Relaxed structures from a DFT study of Si on In's site at the In core of the perfect 60° dislocation in InP (F-43m)

They can include metastable forms and reference structures, such as a clean host or a free molecule. Learned potentials proposed many of the starting structures, and made any amorphous part.

The defect in the dipole's cell (In287P288Si, net moment 1 μB), relaxed in r2SCAN:
576
Lattice="19.6787 -20.5315 -0.9592 23.5939 20.5315 0.4259 0 0 16.707" pbc="T T T"
P 25.753 -0.467 -0.316
P 23.942 -3.841 -0.06
In 19.055 -2.973 -0.067
In 26.353 -2.979 -0.057
P 16.714 -3.88 0.038
P 21.716 -7.251 0.123
P 29.094 -7.172 0.134
In 24.122 -6.4 0.09
P 31.593 -3.554 0.077
P 21.506 -17.53 0.209
In 23.966 -16.652 0.202
P 24.133 -14.084 0.222
In 26.58 -13.249 0.228
P 26.642 -10.66 0.19
In 21.778 -9.811 0.198
In 29.076 -9.79 0.216
In 16.907 -6.418 0.206
In 31.52 -6.212 0.189
P 11.418 -0.629 0.234
In 16.799 -16.677 0.268
P 16.943 -14.124 0.335
In 19.34 -13.237 0.261
P 19.378 -10.681 0.259
In 14.617 -9.85 0.396
P 14.551 -7.32 0.407
In 34.218 -2.903 0.373
P 12.237 -10.717 0.534
In 12.062 -3.081 0.451
In 9.826 -6.612 0.64
P 42.119 -0.46 0.582
P 35.043 -0.444 0.639
In 37.496 0.428 0.607
P 7.41 -7.327 0.766
P 9.802 -4.124 0.799
P 37.994 2.953 0.767
In 5.353 -2.929 0.929
In 33.424 4.071 0.943
In 35.841 7.298 0.888
P 33.416 6.572 0.999
P 6.032 -0.443 1.138
In 1.303 0.469 1.104
In 31.015 10.689 1.11
In 8.566 0.388 1.161
Si 31.404 0.975 1.214
P 9.208 2.903 1.192
P 31.037 3.192 1.187
In 28.652 7.362 1.211
P 28.616 9.884 1.223
In 11.792 3.609 1.278
P 11.77 6.258 1.255
P 26.304 6.433 1.321
In 14.185 7.211 1.321
P 14.206 9.828 1.256
P 21.483 9.815 1.344
In 16.643 10.673 1.323
In 23.881 10.697 1.314
P 16.723 13.258 1.319
P 23.948 13.253 1.344
In 26.342 14.156 1.299
P 16.856 2.957 1.447
In 26.449 3.89 1.37
P 19.113 6.391 1.386
In 21.516 7.254 1.378
In 19.169 14.095 1.361
P 19.393 16.659 1.424
P 26.54 16.705 1.391
In 21.852 17.549 1.433
P 14.925 -0.553 1.467
P 24.11 2.967 1.487
In 19.263 3.825 1.481
In 17.266 0.406 1.634
P 22.17 -0.457 1.734
P 29.539 -0.207 1.72
In 24.532 0.437 1.74
P 20.288 -3.846 2.041
In 22.67 -2.983 2.002
P 27.734 -3.716 2.063
In 15.503 -3.003 2.108
In 30.181 -2.775 2.093
P 25.402 -7.207 2.188
In 20.489 -6.398 2.204
In 27.826 -6.317 2.202
P 17.924 -17.568 2.347
In 20.346 -16.653 2.302
P 20.521 -14.094 2.343
In 22.939 -13.219 2.31
P 30.275 -10.717 2.315
P 23 -10.65 2.287
In 25.423 -9.79 2.27
P 18.11 -7.276 2.293
P 32.729 -7.156 2.299
In 15.783 -13.245 2.431
In 18.183 -9.824 2.351
In 35.2 -6.382 2.444
P 15.8 -10.704 2.471
In 13.362 -6.477 2.508
P 13.223 -3.957 2.517
P 35.377 -3.805 2.492
In 33.745 0.704 2.539
In 11.048 -9.906 2.64
In 37.892 -2.996 2.555
P 11.015 -7.399 2.711
P 38.542 -0.488 2.704
In 40.997 0.435 2.681
In 6.285 -6.437 2.874
In 8.773 -3.171 2.916
In 36.891 3.895 2.853
P 6.371 -3.902 2.998
P 34.488 3.114 2.996
P 36.987 6.427 2.957
In 32.25 7.377 3.119
P 2.436 -0.426 3.186
In 4.907 0.467 3.221
P 5.471 2.997 3.247
P 32.217 9.889 3.182
P 9.521 -0.728 3.281
In 7.983 3.801 3.276
In 29.893 4.045 3.306
P 8.1 6.387 3.28
P 29.864 6.557 3.282
In 10.565 7.191 3.33
In 27.442 10.735 3.322
In 13.002 10.75 3.328
In 13.561 0.26 3.432
P 13.137 2.843 3.39
P 15.45 6.371 3.427
In 25.108 7.286 3.415
P 17.86 9.811 3.418
P 25.065 9.836 3.397
In 20.281 10.667 3.434
P 20.362 13.233 3.446
P 27.479 13.271 3.376
In 22.778 14.114 3.441
P 27.614 3.043 3.492
In 15.554 3.783 3.504
P 22.731 6.401 3.472
In 17.873 7.234 3.466
P 23.005 16.671 3.511
In 25.426 17.59 3.492
P 20.518 2.969 3.588
In 22.897 3.847 3.562
P 18.546 -0.455 3.766
P 25.836 -0.435 3.83
In 20.918 0.427 3.784
In 28.165 0.563 3.776
P 23.954 -3.828 4.112
In 19.056 -2.972 4.109
In 26.364 -2.958 4.119
P 16.714 -3.878 4.214
P 21.721 -7.246 4.297
P 29.091 -7.172 4.307
In 24.127 -6.391 4.263
P 31.571 -3.548 4.254
P 21.506 -17.53 4.383
In 16.772 -16.682 4.433
In 23.966 -16.652 4.377
P 24.133 -14.084 4.397
In 19.333 -13.238 4.433
In 26.58 -13.249 4.402
P 19.378 -10.681 4.434
P 26.642 -10.66 4.365
In 21.778 -9.808 4.372
In 29.076 -9.79 4.387
In 16.909 -6.416 4.381
In 31.515 -6.208 4.357
P 11.419 -0.628 4.409
P 16.935 -14.127 4.508
In 14.621 -9.846 4.572
P 14.552 -7.317 4.583
In 12.063 -3.081 4.628
In 34.173 -2.848 4.556
P 12.243 -10.713 4.71
P 34.767 -0.318 4.691
In 37.313 0.448 4.725
In 9.827 -6.612 4.818
P 42.131 -0.468 4.75
P 7.411 -7.327 4.944
P 37.958 2.95 4.928
P 9.803 -4.124 4.976
In 5.353 -2.931 5.107
In 33.436 4.058 5.123
In 35.852 7.302 5.065
P 33.437 6.566 5.184
P 6.031 -0.444 5.315
In 8.565 0.388 5.338
In 1.309 0.469 5.277
P 31.084 3.196 5.349
In 31.017 10.689 5.288
P 9.208 2.902 5.369
P 11.77 6.258 5.431
In 28.656 7.366 5.381
P 14.205 9.83 5.431
P 28.617 9.887 5.399
In 11.792 3.609 5.454
P 26.307 6.437 5.504
In 14.185 7.212 5.497
P 21.485 9.814 5.523
In 16.642 10.674 5.499
In 23.883 10.695 5.493
P 16.725 13.258 5.492
P 23.949 13.252 5.523
In 19.171 14.094 5.537
In 26.344 14.152 5.48
P 14.926 -0.552 5.646
P 16.859 2.957 5.625
In 26.432 3.895 5.584
P 19.115 6.39 5.565
In 21.519 7.253 5.56
P 19.395 16.655 5.596
P 26.541 16.701 5.569
In 21.852 17.544 5.606
P 24.1 2.963 5.667
In 19.267 3.825 5.659
In 17.268 0.406 5.813
P 22.186 -0.455 5.898
P 29.313 -0.416 5.919
In 24.556 0.433 5.882
P 20.291 -3.843 6.216
P 27.684 -3.797 6.244
In 22.674 -2.983 6.176
In 15.504 -3.002 6.285
In 30.125 -2.89 6.291
In 31.384 0.877 6.313
In 25.41 -9.813 6.446
P 25.375 -7.238 6.365
In 20.493 -6.394 6.379
In 27.797 -6.374 6.382
P 17.909 -17.569 6.509
In 20.334 -16.658 6.47
P 20.513 -14.099 6.516
In 22.932 -13.228 6.485
P 22.988 -10.662 6.463
P 30.275 -10.715 6.489
In 18.189 -9.818 6.527
P 18.114 -7.271 6.469
P 32.727 -7.15 6.469
In 15.8 -13.232 6.61
P 15.807 -10.694 6.648
In 35.198 -6.371 6.606
P 35.382 -3.787 6.637
In 13.363 -6.477 6.685
P 13.223 -3.956 6.694
In 37.898 -2.981 6.722
In 11.05 -9.906 6.816
P 38.493 -0.462 6.792
In 40.965 0.437 6.814
P 11.016 -7.399 6.887
In 34.036 0.68 6.977
In 36.937 3.922 7.041
In 6.285 -6.439 7.052
In 8.774 -3.172 7.093
P 37.007 6.449 7.139
P 6.372 -3.905 7.176
P 34.547 3.161 7.191
In 32.258 7.376 7.291
P 2.438 -0.426 7.361
In 4.908 0.467 7.398
P 5.47 2.998 7.422
In 29.907 4.078 7.432
P 32.22 9.888 7.359
P 9.522 -0.729 7.457
In 7.983 3.801 7.451
P 8.1 6.388 7.455
P 29.861 6.581 7.462
In 10.565 7.193 7.505
In 27.448 10.723 7.507
In 13.002 10.754 7.502
In 13.559 0.259 7.609
P 13.136 2.842 7.565
P 15.449 6.371 7.602
In 17.872 7.234 7.642
In 25.114 7.287 7.599
P 17.86 9.811 7.592
P 25.067 9.836 7.578
In 20.28 10.668 7.61
P 20.361 13.234 7.623
P 27.482 13.262 7.557
In 22.777 14.115 7.618
P 27.643 3.016 7.666
In 15.553 3.783 7.679
In 22.9 3.841 7.749
P 22.737 6.397 7.652
P 23.003 16.672 7.688
In 25.425 17.591 7.667
P 20.521 2.968 7.769
P 18.559 -0.452 7.942
P 25.753 -0.472 8.025
In 20.936 0.426 7.958
In 28.064 0.499 7.972
P 23.937 -3.845 8.292
In 19.058 -2.971 8.285
In 26.348 -2.99 8.299
In 24.118 -6.405 8.442
P 16.716 -3.876 8.391
P 31.577 -3.566 8.439
P 26.639 -10.667 8.542
P 21.712 -7.253 8.475
P 29.09 -7.187 8.486
In 31.516 -6.223 8.539
P 21.499 -17.53 8.553
In 16.799 -16.676 8.615
In 23.961 -16.655 8.55
P 24.13 -14.087 8.572
In 26.578 -13.255 8.579
In 19.34 -13.237 8.612
P 19.377 -10.681 8.611
In 21.776 -9.813 8.55
In 29.075 -9.801 8.566
In 16.911 -6.414 8.558
P 11.419 -0.629 8.589
P 16.945 -14.123 8.687
In 14.624 -9.844 8.749
In 34.207 -2.899 8.734
P 14.554 -7.315 8.76
In 12.062 -3.082 8.805
P 12.245 -10.709 8.888
P 42.106 -0.454 8.9
In 37.488 0.437 8.936
In 9.826 -6.614 8.995
P 35.037 -0.432 8.986
P 7.411 -7.331 9.122
P 37.995 2.96 9.116
P 9.802 -4.125 9.153
In 35.855 7.307 9.243
In 5.353 -2.93 9.282
In 33.44 4.065 9.307
In 1.294 0.47 9.442
P 33.439 6.572 9.363
P 6.032 -0.443 9.491
In 8.566 0.388 9.514
P 9.207 2.902 9.544
P 31.077 3.208 9.503
In 31.017 10.684 9.466
In 11.792 3.61 9.63
P 11.769 6.258 9.606
In 28.667 7.341 9.582
P 14.204 9.83 9.605
P 28.622 9.869 9.586
P 19.114 6.39 9.74
P 26.314 6.423 9.684
In 14.184 7.213 9.673
In 21.517 7.253 9.734
P 21.484 9.815 9.699
In 16.64 10.678 9.67
In 23.88 10.697 9.671
P 16.72 13.265 9.659
P 23.949 13.254 9.699
In 19.167 14.1 9.709
In 26.343 14.155 9.654
P 26.54 16.704 9.744
P 14.927 -0.553 9.821
P 16.857 2.956 9.8
P 24.119 2.961 9.849
In 19.264 3.824 9.835
In 26.462 3.879 9.757
P 19.392 16.665 9.766
In 21.851 17.553 9.78
In 17.27 0.405 9.986
P 22.178 -0.458 10.089
P 29.317 -0.419 10.095
In 24.546 0.429 10.094
In 31.44 0.836 10.316
P 20.286 -3.846 10.394
P 27.681 -3.804 10.422
In 22.668 -2.986 10.356
P 25.373 -7.242 10.542
In 15.504 -3.003 10.461
In 30.12 -2.894 10.466
P 22.988 -10.663 10.64
In 25.41 -9.816 10.624
P 18.111 -7.272 10.647
In 20.489 -6.397 10.558
In 27.796 -6.381 10.558
P 17.929 -17.565 10.695
In 20.349 -16.655 10.652
P 20.518 -14.097 10.695
In 22.936 -13.229 10.663
P 30.273 -10.723 10.668
In 18.188 -9.819 10.705
P 32.726 -7.163 10.651
In 15.802 -13.232 10.787
P 15.806 -10.694 10.825
In 35.2 -6.396 10.79
P 35.388 -3.819 10.832
In 13.363 -6.477 10.862
P 13.223 -3.957 10.871
In 37.904 -2.997 10.905
In 11.049 -9.908 10.993
P 38.577 -0.491 11.017
In 41.023 0.437 11.015
P 11.016 -7.401 11.065
In 34.056 0.673 11.094
In 6.284 -6.436 11.226
In 36.938 3.923 11.217
In 8.773 -3.171 11.27
P 37.009 6.448 11.315
P 6.371 -3.902 11.352
P 34.551 3.153 11.368
P 2.428 -0.42 11.529
In 32.257 7.371 11.471
P 32.219 9.883 11.538
P 9.521 -0.729 11.635
In 4.902 0.467 11.57
P 5.467 2.997 11.597
In 7.981 3.798 11.627
P 8.098 6.384 11.632
P 13.135 2.843 11.742
In 29.951 4 11.663
P 29.88 6.521 11.656
In 10.564 7.187 11.683
In 13 10.744 11.68
In 27.442 10.732 11.677
P 27.479 13.269 11.731
In 13.56 0.259 11.784
P 15.448 6.372 11.779
P 22.733 6.398 11.826
In 17.871 7.236 11.816
In 25.111 7.284 11.77
P 17.857 9.813 11.766
P 25.065 9.834 11.752
In 20.277 10.671 11.784
P 20.358 13.238 11.795
In 22.775 14.12 11.792
In 25.425 17.595 11.842
P 20.519 2.968 11.943
P 27.657 3.006 11.855
In 15.552 3.784 11.856
In 22.898 3.843 11.918
P 23.002 16.677 11.86
P 18.548 -0.455 12.12
In 20.921 0.426 12.138
P 25.805 -0.458 12.216
In 28.139 0.503 12.187
P 23.939 -3.842 12.468
In 19.055 -2.973 12.463
In 26.35 -2.984 12.478
In 24.119 -6.403 12.619
P 16.714 -3.879 12.569
P 31.567 -3.577 12.616
P 21.508 -17.529 12.736
In 23.967 -16.654 12.73
P 26.639 -10.669 12.72
In 21.777 -9.812 12.728
In 29.075 -9.804 12.744
P 21.714 -7.251 12.652
P 29.087 -7.191 12.664
In 16.908 -6.417 12.736
In 31.513 -6.23 12.717
In 16.805 -16.675 12.794
P 24.132 -14.087 12.751
In 26.579 -13.255 12.757
In 19.342 -13.236 12.79
P 19.378 -10.681 12.789
P 11.419 -0.628 12.765
P 16.946 -14.122 12.865
In 14.62 -9.848 12.926
P 14.552 -7.318 12.937
In 34.187 -2.923 12.913
In 12.063 -3.081 12.981
P 12.241 -10.717 13.065
P 42.137 -0.463 13.101
P 35.029 -0.45 13.115
In 37.503 0.442 13.111
In 9.826 -6.612 13.171
P 7.41 -7.326 13.297
P 9.803 -4.124 13.33
P 37.996 2.964 13.293
In 35.85 7.298 13.419
In 5.351 -2.929 13.459
In 33.426 4.039 13.484
P 33.436 6.55 13.539
In 1.314 0.47 13.629
In 31.014 10.691 13.638
P 6.026 -0.441 13.666
In 8.562 0.387 13.69
P 9.205 2.902 13.722
P 31.121 3.062 13.742
In 28.657 7.355 13.733
In 11.79 3.608 13.808
P 11.768 6.257 13.785
P 14.204 9.827 13.785
P 28.618 9.879 13.752
In 23.879 10.7 13.843
P 16.724 13.252 13.843
In 26.341 14.157 13.83
In 26.451 3.879 13.928
P 19.112 6.392 13.915
P 26.309 6.425 13.854
In 14.184 7.21 13.851
In 21.515 7.255 13.909
P 21.482 9.817 13.873
In 16.642 10.669 13.85
P 23.946 13.257 13.874
In 19.169 14.092 13.889
P 19.4 16.655 13.948
P 26.537 16.707 13.921
P 14.925 -0.553 13.998
P 16.856 2.957 13.977
P 24.109 2.963 14.02
In 19.263 3.826 14.01
In 21.857 17.549 13.959
In 17.266 0.406 14.165
P 22.174 -0.459 14.26
P 29.388 -0.402 14.318
In 24.539 0.431 14.254
In 22.67 -2.986 14.533
P 20.287 -3.846 14.572
P 27.684 -3.8 14.598
In 15.503 -3.003 14.639
In 30.124 -2.884 14.647
P 25.375 -7.24 14.719
In 20.491 -6.397 14.735
In 27.796 -6.376 14.733
In 20.348 -16.656 14.831
In 22.936 -13.228 14.84
P 22.989 -10.662 14.818
P 30.273 -10.718 14.848
In 25.411 -9.814 14.8
P 18.112 -7.272 14.824
P 32.728 -7.159 14.831
P 17.927 -17.567 14.876
P 20.518 -14.098 14.874
In 18.188 -9.819 14.882
In 15.802 -13.231 14.965
P 15.805 -10.694 15.003
In 13.363 -6.477 15.039
In 35.203 -6.398 14.969
P 13.223 -3.957 15.048
P 35.397 -3.822 15.003
In 37.91 -2.995 15.08
In 31.438 0.832 15.059
In 11.049 -9.906 15.168
P 11.016 -7.399 15.241
P 38.566 -0.487 15.204
In 41.016 0.435 15.195
In 34.229 0.656 15.254
In 6.284 -6.437 15.403
In 8.773 -3.171 15.446
In 36.951 3.926 15.401
P 6.37 -3.902 15.528
P 34.558 3.155 15.547
P 37.008 6.45 15.494
In 32.248 7.385 15.629
P 2.434 -0.422 15.719
P 32.217 9.894 15.71
P 9.52 -0.728 15.81
In 4.906 0.468 15.753
P 5.47 2.998 15.778
In 7.983 3.8 15.807
In 29.923 4.067 15.752
P 8.099 6.387 15.811
P 29.86 6.571 15.817
P 13.135 2.842 15.919
In 10.565 7.191 15.862
In 25.109 7.289 15.941
P 17.859 9.811 15.947
P 25.064 9.838 15.926
In 13.001 10.747 15.859
In 27.443 10.73 15.851
P 27.479 13.268 15.905
In 13.558 0.259 15.962
P 27.656 3.006 16.013
In 15.552 3.783 16.033
P 15.448 6.371 15.956
P 22.732 6.399 16.001
In 17.871 7.235 15.995
In 20.278 10.669 15.963
P 20.359 13.235 15.977
In 22.776 14.118 15.971
P 23.002 16.675 16.044
In 25.424 17.594 16.022
P 20.516 2.969 16.119
In 22.894 3.844 16.093
P 18.55 -0.455 16.296
In 20.924 0.427 16.314
In 28.071 0.48 16.33
